Simulation summary

| Compound | Symmetry | System | Functional | Remark | Result |
|---|---|---|---|---|---|
| pristine Ru(0001) | - | reaction C4H10O3P* + H2 → BuPO3H2 + H* at a full inhibitor layer of butylphosphonic acid (bound by BuPO3H2 → PC4H10O3* + ½ H2; 5.7 per nm²), 1.57 nm² supercell, gas pressure 10 Pa | transition-state theory on optB88-vdW//r2SCAN+rVV10 | r2SCAN+rVV10 missed its lab check on layers' densities and losses | log10(k_−1/s⁻¹) for the reverse step at 250 °C 11.3; log10 of the reactive sticking coefficient at 250 °C -11.0 |
| low-density amorphous InGaZnO₄ (4.75 g/cm³) | - | Ga atom (neighbours O at 1.95, 1.99 and 2.02 Å; H at 1.56 and 1.85 Å; nearest metal Ga at 2.94 Å; 1.56 Å from the defect) at an O vacancy holding two H (charge 0; as two H on metals; the missing O was bonded to 1 Ga and 2 Zn; nearest metals Ga at 1.8 Å, Zn at 2.0 Å, Zn at 2.8 Å, In at 2.9 Å and Ga at 3.7 Å) | HSE06 on r2SCAN geometries | such values missed their lab check; a learned potential made the glass | ⁷¹Ga quadrupole coupling C_Q (eQV_zz/h) -38.8 MHz; asymmetry parameter η of the electric field gradient tensor 0.85 |
| free-standing (110) slab of monoclinic (P21/c) Hf₀.₅Zr₀.₅O₂ with 8 cation layers | - | 5 H₂O adsorbed on each side of the slab per 38 Å² cell, alternating Hf and Zr cation planes | r2SCAN+rVV10 | not checked against measurements; some molecules are loosely bound and turn easily; sensitive to the arrangement of H | vertical distance from cation layer 1 to cation layer 2, counted from the face where the vacuum level is higher 1.542 angstrom; vertical distance from cation layer 2 to cation layer 3, counted from the face where the vacuum level is higher 2.085 angstrom; vertical distance from cation layer 3 to cation layer 4, counted from the face where the vacuum level is higher 1.536 angstrom; vertical distance from cation layer 4 to cation layer 5, counted from the face where the vacuum level is higher 2.096 angstrom; vertical distance from cation layer 5 to cation layer 6, counted from the face where the vacuum level is higher 1.537 angstrom; vertical distance from cation layer 6 to cation layer 7, counted from the face where the vacuum level is higher 2.076 angstrom |
| ZB gallium arsenide | - | chromium interstitial defect | DD-RSH-CAM | a lower state may be missing; spin-orbit coupling matters here, and is left out; less sure for a partly filled d or f shell; a charge may not be stable; this method missed its lab check | E(2+/+) - E_VBM 0.10 eV; E_CBM - E(2+/+) 1.47 eV |
| PH₃ adsorbed on an amorphous Si₃N₄ surface carrying 4.3 NH₂ and 4.3 NH groups per nm² | - | adsorbed without dissociation, 0.86/nm² | ωB97M-V//r2SCAN+rVV10 | not checked against measurements; one small patch, and a learned potential made the glass; the surface is metastable, as it has a lower form | adsorption energy, negative when adsorption is favourable -0.37 eV |
| fcc gold | - | Fᵢ diffusion, path: the lowest for long-range travel | GGA-PBEsol | this method missed its lab check | activation energy for migration under hydrostatic strain, volume change -1.5% 0.361 eV; activation energy for migration under hydrostatic strain, volume change +1.5% 0.379 eV; lowest migration barrier over all orientations under +2% biaxial strain in the (111) plane 0.336 eV; activation energy for migration in the most favorable orientation, uniaxially stressed along [100] to -1% strain 0.368 eV; activation energy for migration in the most favorable orientation, uniaxially stressed along [100] to +1% strain 0.369 eV |
| dried a-SiO₂ with strained, exposed Si atoms and 1.4 free OH groups per nm² | - | C atom (bonded to 3 H and Hf) of intact adsorbed Hf(MeCp)2Me(OMe), 0.69 nm⁻² coverage | r2SCAN+rVV10 | one small patch, and a learned potential made the glass; the surface is metastable, as it has a lower form | minimum C–H bond length 1.09 angstrom; maximum C–H bond length 1.10 angstrom; C–Hf bond length 2.30 angstrom; height above the topmost non-hydrogen atom of the adsorbate-free surface 2.1 angstrom |
| amorphous InZnO_x (In/Zn = 1/3) | - | Zn atom (bonded to 4 O; 3.48 Å from the defect) at interstitial H (charge -1; as H on metal; nearest metals Zn at 1.7 Å, Zn at 1.7 Å, In at 2.6 Å, Zn at 2.8 Å and Zn at 3.0 Å) | HSE06 on r2SCAN geometries | such values missed their lab check; a learned potential made the glass; usually not the lowest form at this charge; includes a lasting rearrangement of the glass | ⁶⁷Zn quadrupole coupling constant (C_Q) 14.9 MHz |
| interstitial O in non-crystalline In-Zn oxide of metal ratio In:Zn = 2:1 | - | site with a peroxide configuration at q = 0, one O bonded to two In (2.11, 2.23 Å), the other to Zn (1.97 Å) and In (2.20 Å) | HISS | a learned potential made the glass; not checked against measurements, and a related check on crystals missed; a single hole may be bound too weakly; one site in one model | effective Hubbard correlation energy U of the defect -0.90 eV |
| monoclinic hafnia | - | iron interstitial defect, defects with charge +3 and 3 unpaired electrons, no phonon scattering by free carriers, mean over crystal directions | r2SCAN + T-matrix and Boltzmann transport | this method missed its lab check on dopants that give free carriers; the defect's scattering is probably a little low; leaves out scattering by the defect's spin or reorientation; the host's anharmonic force constants fit less well than usual | κ_L at 300 K with 1 × 10¹⁷ defects/cm³ 13.0 W/(m·K); κ_ph (T = 300 K, n_def = 1 × 10¹⁸ cm⁻³) 13.0 W/(m·K); 300 K lattice thermal conductivity at a defect density of 1E19 cm-3 12.6 W/(m·K); phonon thermal conductivity at 300 K and a defect density of 1 × 10²⁰ cm⁻³ 10.2 W/(m·K); phononic thermal conductivity at 300 K with 1 × 10²¹ defects per cubic centimetre 5.25 W/(m·K) |
| amorphous In-Ga-Zn oxide (In:Ga:Zn = 2:1:1) | - | O atom (bonded to 3 In and 1 Ga at 1.85 to 2.36 Å), defect-free, quenched sample 3 | r²SCAN | such values missed their lab check; a learned potential made the glass | ¹⁷O NMR quadrupolar coupling parameter C_Q -2.51 MHz; asymmetry parameter η of the electric field gradient tensor 0.11 |
| bare W(110) surface | - | C atom (bonded to H and 2 N) of intact adsorbed 1,2,4-triazole, 0.88 nm⁻² coverage | PBEsol ΔSCF on r2SCAN+rVV10 geometries | its lab check passed, but had no case like this | carbon 1s electron binding energy below the Fermi level after calibration against a single experimental peak 285.85 eV |
| tetragonal (P42/nmc) ZrO2 with La on 6.25% of the cation sites and compensating vacancies on 1.56% of the O sites | - | clamped to the polar phase's (111) plane at +2% biaxial strain, in its own lowest orientation, one quasi-random Zr30La2O63 cell | r²SCAN | the same calculation in r2SCAN+rVV10 missed its lab check; the tetragonal cell is distorted, and is tetragonal only on average | mean static dielectric constant at fixed strain 39.9; out-of-plane static permittivity at fixed strain, fourfold axis about 55° from the film normal 29.4; lowest principal static dielectric constant at constant strain 20.8; intermediate principal static dielectric constant at constant strain 34.8; largest principal static dielectric constant at fixed strain 64.1 |
| wurtzite zinc oxide | P6₃mc | osmium-on-zinc substitution, charge +2, atom: O with 1 Os at 1.91 Å and 3 Zn at 2.06 to 2.11 Å, 1.9 Å from the defect | PBEsol ΔSCF on r2SCAN geometries | such values missed their lab check | ΔE_B(O 1s) relative to the perfect crystal 1.66 eV |
| the reaction CHCHCCHCH* → CHCHCCHC* + H* on Ni(111) | - | - | harmonic transition-state theory on optB88-vdW//rev-vdW-DF2 | the same calculation in rev-vdW-DF2 missed its lab check on barriers | lg(k_fwd/s⁻¹) at 200 °C 6.0; lg(k_fwd/s⁻¹) at 300 °C 7.3; lg(k_fwd/s⁻¹) at 400 °C 8.2; log10 of the reverse rate constant in s⁻¹ at 300 °C, per site at unit coverages 8.0 |
| the gas-phase silylation WO2Cl2 + SiH4 → WO2(SiH3)Cl + HCl | - | - | PBE0-D3(BJ)//ωB97X-D3(BJ) | not checked against measurements | ΔH_r(T = 298 K) 109.8 kJ/mol |
| gas-phase dissociative electron attachment e⁻ + AlMe2(OiPr) → AlMe(OiPr)⁻ + CH3 | - | - | B2GP-PLYP-D3(BJ)//ωB97X-D3(BJ) | not checked against measurements | E_th (thermochemical, 0 K) 2.41 eV |
| aqueous oxidation of the Si-Si bond of Si(SiH3)(PH2)(OH)-SiH3 (a cluster model of silicon with phosphorus) by H2O2 | - | explicit solvation by 3 extra waters, 1 molar etchant, oxidation in more than one elementary step | ωB97M-V/C-PCM//B3LYP-D4 | this method missed its lab check | ΔG‡ at 25 °C (maximum rise in G from the reactants or any prior minimum) 118.0 kJ/mol; log10 of the Eyring rate constant per bond (s⁻¹) at 25 °C and 1 M etchant -7.9 |
| N-for-O substitution in amorphous In-Ga oxide with 1 In to every 2 Ga | - | site: O, original coordination: 2 Ga (1.94, 1.97 Å) + 1 In (2.19 Å), Fermi level: CBM, reference states: ½N₂ and ½O₂ | HISS | a learned potential made the glass; not checked against measurements, and a related check on crystals missed; a single hole may be bound too weakly; one site in one model | defect formation energy E^f[X^q] for q = 0 4.78 eV |
| Ta(NH)Br₄ on N-terminated ε-TaN(101̄1) | - | - | r2SCAN+rVV10//rev-vdW-DF2 | the same calculation in rev-vdW-DF2 missed its lab check | formation energy taking Ta(s), HBr(g), NH₃(g) and H₂(g) as the reference states -9.51 eV |
| amorphous WO₃ surface bearing 4.1 OH groups per square nanometer, a model of the native oxide on W metal | - | reaction O-H* + Ru(tmm)(CO)3 → O-Ru(CO)3(tmm·H)* (Ru(tmm)(CO)3 = tricarbonyl(trimethylenemethane)ruthenium) at a full inhibitor layer of acetic acid (bound by AcOH + OH* → C2H3O2* + H2O; 3.4 per nm²), supercell area of 1.46 nm² | optB88-vdW//r2SCAN+rVV10 | not checked against measurements; one patch of a glass that a learned potential made | energy of the adsorbed products relative to the separated reactants 0.12 eV |
| an extra Ag atom in amorphous Ta4N | - | relaxed from the largest voids, mean over sites | r²SCAN | this method missed its lab check; a learned potential made the glass; other atoms move most in some hops; single hops understate the barrier to diffusion | min E_m (single hop) 2.13 eV; E_sol at the saddle point of the easiest hop, referenced to bulk Ag 3.18 eV |
| the reaction MoO(C6H6)* → Mo(C6H6)* + O* on Mo(110) | - | - | RPBE//rev-vdW-DF2 | the saddle has no imaginary mode on a rigid slab; the barrier may be too low, as DFT didn't follow the whole path | activation energy from the adsorbed reactant 0.80 eV |
| pseudomorphic V on Pd(110) | - | - | rev-vdW-DF2 | the same calculation in r2SCAN+rVV10 missed its lab check on wetting | ΔE_f (ML 1) per atom vs. unstrained bulk metal, negative for wetting -0.07 eV; differential formation energy per atom of monolayer 2 (reference: unstrained bulk metal) 0.49 eV; differential formation energy per atom of monolayer 3 (reference: unstrained bulk metal) -0.40 eV; energy per unit area to cover the bare substrate with one monolayer taken from the bulk metal -0.10 J/m^2; energy per film atom to move the first monolayer from on top of the substrate to just below its top layer -0.67 eV |
| SiF₃N(CH₃)₂ on the Mo/Si-terminated (110) surface of tetragonal MoSi₂ | - | - | rev-vdW-DF2 | - | zero-point energy change on adsorption (ΔZPE) 0.04 eV; q_ads (Bader) -0.06 e; ΔΦ (after minus before adsorption) at one adsorbate per 1.25 nm² -0.42 eV; highest harmonic wavenumber of the adsorbate 3019 cm^-1 |
| Y-doped wurtzite GaN with Y on 16.7% of cation sites | - | (0001) film with ε_xx = ε_yy = -1% in the film plane, one Ga₄₀Y₈N₄₈ SQS supercell, all dipoles reversed together via the layered hexagonal structure | r2SCAN+rVV10 | - | V‡ per cation site 24.26 Å^3; c/a ratio at the saddle point 1.630; calculated bandgap energy (at the transition state) 2.18 eV |
| pristine Cu(111) | - | inhibitor layer of 1-hexyne (bound by BuCCH → C6H9* + ½ H2), supercell area of 1.48 nm² | r2SCAN+rVV10 | this method missed its lab check on layers' densities and losses | incremental reaction energy per molecule from 0 to 0.7 molecules per nm² -1.28 eV; incremental reaction energy per molecule from 0.7 to 1.3 molecules per nm² -1.29 eV; incremental reaction energy per molecule from 1.3 to 2 molecules per nm² -1.34 eV; incremental reaction energy per molecule from 2 to 2.7 molecules per nm² -1.33 eV; incremental reaction energy per molecule from 2.7 to 3.4 molecules per nm² -0.99 eV; incremental reaction energy per molecule from 3.4 to 4 molecules per nm² -1.04 eV |
| H-Si(111) surface with each top Si atom singly terminated | - | etch step (*Si)3Si• + F2(g) → (*Si)3SiF + F(g) (the dangling bond taking F from F2), in-plane cell area of 1.15 nm² | rev-vdW-DF2//r2SCAN+rVV10 | r2SCAN+rVV10 missed its lab check on barriers; no saddle was found; other bonds change too; semilocal DFT tends to lower or remove radicals' barriers | effective barrier (largest energy rise from an earlier to a later state along the pathway, including desorption) 3.44 eV |
| Zr5Sn3N | P63/mcm | r2SCAN structure | r2SCAN + SOC + Boltzmann transport with a constant mean free path | the same calculation in r2SCAN missed its lab check | apparent charge-carrier density from the modulus of the mean Hall constant at 295 K 0.932 ×10²² cm⁻³; μ_H/λ at 295 K (mean free path λ in nm) 2.57 cm² V⁻¹ s⁻¹ |
| Si-O bond breaking by HF₂⁻(aq) in SiO₂ modeled as a Si(OSiH₃)₂Cl-OSiH₃ cluster | - | with 3 extra explicit water molecules and 1 M etchant, via an associative route | r2SCAN-D4/SMD//B3LYP-D4 | this method missed its lab check; in ωB97M-V/SMD it lies below a neighboring minimum, so is no barrier from that side | ΔG‡(TS2, H transfer) measured from the separated reactants at 25 °C 25.8 kJ/mol |
| transition state of the gas-phase protolysis Ru(EtCp)(dmpd) + HCl → Ru(EtCp)Cl + Hdmpd | - | singlet path, step 2 of 2; Hdmpd: 2,4-dimethyl-1,3-pentadiene, dmpd: 2,4-dimethylpentadienyl | ωB97X-D3(BJ) | - | H–C separation for the bond created by the reaction 1.13 angstrom; MBO of the H–C bond that forms in the reaction 0.81 |
| amorphous TiO₂ film surface with an areal OH density of 4.1/nm² | - | reaction [C4H10O3P]H* + HfCl4 → [C4H10O3P]HfCl3* + HCl at a full inhibitor layer of butylphosphonic acid (bound by BuPO3H2 + OH* → PC4H10O3* + H2O; 3.4 per nm²), less one molecule per cell,, supercell area of 1.46 nm² | ωB97M-V//r2SCAN+rVV10 | not checked against measurements; one patch of a glass that a learned potential made; the reference layer relaxed to a lower form | energy of the adsorbed products relative to the separated reactants -0.88 eV |